Computed values

Hg-doped Ga21In15N36 layer with a thickness of 10 nm
functional: VASP (PBE+U)
log₁₀ of the Shockley-Read-Hall (SRH) carrier lifetime: -4.20 s